Calculated properties

Q: What does HSE06-D3(BJ)//r2SCAN+rVV10 with a ωB97M-V cluster correction give for the reaction SiH4(g) → SiH3* + H* (dissociative adsorption) at the two atoms of the upper terrace's last dimer (bare Si and bare Si) on stepped silicon (001)-(2×1) surface, rebonded SB edge structure, all other surface sites capped by H (4.73 nm² supercell) (remark: r2SCAN+rVV10 missed its lab check on barriers)?
A: The activation barrier from the adsorbed state is 0.30 eV, the ETS relative to separated reactants is -0.01 eV, the Ea,rev is 2.33 eV and the energetic span of the reaction path (largest rise from any state to a later one) is 0.30 eV.

Task: estimate the ωB97M-V//r2SCAN+rVV10 with a CCSD(T) cluster correction result for the reaction O-SiMe3* + OH → O-SiMe2(OH)* + Me (ligand's substitution by a radical; following O-H* + SiMe3(NMe2) → O-SiMe3* + HNMe2; the grafted Si is bonded to one O of the surface) on α-cristobalite SiO2(101) with 4.9 single silanols per nm² (1.63 nm² cell) (remark: not checked against measurements; a barrierless path may exist; other bonds change too).
Answer: Ea (relative to an intermediate) 1.51 eV, ETS relative to separated reactants 0.22 eV and reverse reaction barrier measured from an intermediate 2.22 eV

Q: What does rev-vdW-DF2//r2SCAN+rVV10 give for the reaction H* + H* → H2(g) (recombinative desorption) at neighbouring atoms of two dimers in one row (Ge-H and Si-H) on otherwise clean Ge(001)-2×1 (2.56 nm² cell) (remark: r2SCAN+rVV10 missed its lab check on barriers)?
A: The activation barrier is 1.53 eV and the barrier for the back reaction of the adsorbed products is 0.43 eV.

Q: What does optB88-vdW//r2SCAN+rVV10 give for the reaction iPrOH → OiPr* + H* (by O-H scission, opening one of the surface's Si-N bonds; iPrOH = isopropanol) on amorphous Si3N4 with 4.3 NH2 and 4.3 NH per nm² (1.16 nm² cell) (remark: r2SCAN+rVV10 missed its lab check on barriers; its edge-sharing tetrahedra may be unusually reactive; one patch of a glass that a learned potential made; the slab has a lower form)?
A: The Ea from the adsorbed state is 1.28 eV and the ETS relative to the separated reactants is 0.33 eV.

Q: What does HSE06-D3(BJ)//r2SCAN+rVV10 give for the reaction SiH3* + H* → SiH2* + H2(g) (elimination from an adsorbed fragment; the group's H leaves with the other site's H) at the two atoms of one dimer (Ge-SiH3 and Ge-H) on otherwise H-saturated Ge(001)(2×1) (2.56 nm² supercell) (remark: not checked against measurements; a spin crossing wasn't calculated)?
A: The activation barrier is 2.44 eV and the overall energy barrier including desorption (largest rise from any state to a later one) is 2.44 eV.

Q: What does rev-vdW-DF2 on r2SCAN+rVV10 geometries give for the reaction Al-O + H2O → Al-OH + H-O of one molecule with one Al-O bond in amorphous Al2O3 (at the bond with the lowest transition state found) (remark: barely checked against measurements; a learned potential made the glass; probably about 0.2 eV too low, to judge by coupled cluster on molecules; the search is unsure in glasses with a metal)?
A: The activation energy Ea from the lowest-energy pre-reaction state at the bond is 0.13 eV.

Q: What does r2SCAN+rVV10 give for the reaction MoO2Cl* + H2 → MoHOCl(OH)* on amorphous Ta2O5 with 4.7 OH per nm², carrying the product of O-H* + MoO2Cl2 → O-MoO2Cl* + HCl (surface cell area 1.27 nm²) (remark: not checked against measurements; one patch of a glass that a learned potential made; the adsorbed and transition states count from slightly different forms of the surface; the precursor's own reaction is doubtful; the reference surface relaxed to a lower form; the slab has a lower form)?
A: The Ea from the adsorbed state is 1.52 eV.